DFT results

- Fe in Fm-3m, no. 225, substitutional lithium atom, site fraction 1/27: DFT-PBEsol (remark: doubtful) electronic DOS in a window of about ±0.4 eV centered on the Fermi energy 1.398 states/eV per atom, spin polarization ratio near the Fermi energy 1.42 %, max. atomic spin moment m_s 1.205 Bohr magnetons
- CoTiSr₄O₈ in Cmmm, no. 65, neutral strontium vacancy defect (site 2 of 2), 28-atom simulation cell: DFT-PBEsol electronic DOS in a window of about ±0.4 eV centered on the Fermi energy 0.403 states/eV per atom, spin polarization ratio near the Fermi energy -73.18 %, total magnetic moment per cell 4 Bohr magnetons, max. atomic spin moment m_s 1.114 Bohr magnetons
- In₃Pt₁₂Zr in P4/mmm, no. 123, gallium substitutional on indium (site 2 of 2), site fraction 1/6: DFT-r2SCAN electronic DOS in a window of about ±0.4 eV centered on the Fermi energy 0.555 states/eV per atom
- CaPd2Sn in P63/mmc: DFT-r2SCAN electronic DOS in a window of about ±0.4 eV centered on the Fermi energy 0.479 states/eV per atom
- B2 InPd: SG4 electronic DOS in a window of about ±0.4 eV centered on the Fermi energy 0.341 states/eV per atom
- Au₄Ba₃ in R-3, no. 148, neutral gold vacancy defect (site 3 of 3), 28-atom simulation cell: HISS electronic DOS in a window of about ±0.4 eV centered on the Fermi energy 0.503 states/eV per atom
- Al₃SrSi in I4mm, no. 107, neutral silicon vacancy defect, 45-atom simulation cell: DFT-PBEsol electronic DOS in a window of about ±0.4 eV centered on the Fermi energy 0.367 states/eV per atom
- Ga₄Ag₆Ca in P-6m2, no. 187, platinum substitutional on silver (10-fold site), site fraction 1/18: DFT-HSE06 electronic DOS in a window of about ±0.4 eV centered on the Fermi energy 0.316 states/eV per atom
- Al₂NiIr₂MnZr₂ in P-4m2, no. 115, neutral aluminum on the manganese site, 32-atom simulation cell: DFT-r2SCAN electronic DOS in a window of about ±0.4 eV centered on the Fermi energy 0.420 states/eV per atom
- Al₂Au₄Sr₃ in C2/m, no. 12, silver substitutional on gold (3-fold site), site fraction 1/12: DFT-r2SCAN electronic DOS in a window of about ±0.4 eV centered on the Fermi energy 0.515 states/eV per atom
- Cu₆Pt₅ in P1, no. 1, neutral copper on the platinum site (site 4 of 5), 33-atom simulation cell: DFT-PBEsol electronic DOS in a window of about ±0.4 eV centered on the Fermi energy 0.677 states/eV per atom
- Nb₈Ta in I4/mmm, no. 139, neutral nitrogen interstitial, 27-atom simulation cell: r2SCAN+SOC (remark: doubtful) electronic DOS in a window of about ±0.4 eV centered on the Fermi energy 1.136 states/eV per atom
- SnTi₃C in C2/m, no. 12, tantalum substitutional on titanium (site 2 of 2), site fraction 1/18: optB88-vdW electronic DOS in a window of about ±0.4 eV centered on the Fermi energy 0.945 states/eV per atom
- TaSi₂ in P3₂12, no. 153, iridium substitutional on tantalum, site fraction 1/9: DFT-r2SCAN electronic DOS in a window of about ±0.4 eV centered on the Fermi energy 0.255 states/eV per atom
- phi-Al₁₀Mn₃, silicon substitutional on aluminum (13-fold site), site fraction 1/20: N12 electronic DOS in a window of about ±0.4 eV centered on the Fermi energy 0.550 states/eV per atom, spin polarization ratio near the Fermi energy 7.62 %, total magnetic moment per cell 5.557 Bohr magnetons, max. atomic spin moment m_s 1.119 Bohr magnetons
- Ge₁₄SbSe₂₀ in R-3, no. 148: HISS electronic DOS in a window of about ±0.4 eV centered on the Fermi energy 0.357 states/eV per atom
- Sn₃Si₁₁C₂ in P3m1, no. 156, phosphorus substitutional on silicon (site 10 of 11), 2.27% P substitution: HISS (remark: doubtful: the cells may differ in a second way, such as a distortion that only some of them made, so their differences needn't come from the stated change) electronic DOS in a window of about ±0.4 eV centered on the Fermi energy 0.083 states/eV per atom
- Ta3B2As in P63/mmc: DFT-HSE06 electronic DOS in a window of about ±0.4 eV centered on the Fermi energy 0.148 states/eV per atom
- Al₂RhMo₅ in P-4m2, no. 115: DFT-PBEsol electronic DOS in a window of about ±0.4 eV centered on the Fermi energy 0.679 states/eV per atom
- MgLaCuGa2 in I-4m2, Pb substituting for Mg, 1 in 5: r2SCAN-L electronic DOS in a window of about ±0.4 eV centered on the Fermi energy 0.416 states/eV per atom
- α-Bi, substitutional germanium atom, site fraction 1/32: DFT (LDA) (remark: doubtful) electronic DOS in a window of about ±0.4 eV centered on the Fermi energy 0.292 states/eV per atom
- In₂S in R-3m, no. 166, thallium substitutional on indium (3-fold site), site fraction 1/16: DFT-r2SCAN electronic DOS in a window of about ±0.4 eV centered on the Fermi energy 0.311 states/eV per atom
- rutile VO₂, sulfur substitutional on oxygen, site fraction 1/16: DFT-PBEsol electronic DOS in a window of about ±0.4 eV centered on the Fermi energy 0.540 states/eV per atom, spin polarization ratio near the Fermi energy 65.43 %, total magnetic moment per cell 7.767 Bohr magnetons, max. atomic spin moment m_s 0.929 Bohr magnetons
- CoSiGe in F-43m: r2SCAN+rVV10 electronic DOS in a window of about ±0.4 eV centered on the Fermi energy 0.356 states/eV per atom, E_mix (ref. CoSi₂ and CoGe₂, both Fm-3m) 46.44 meV/atom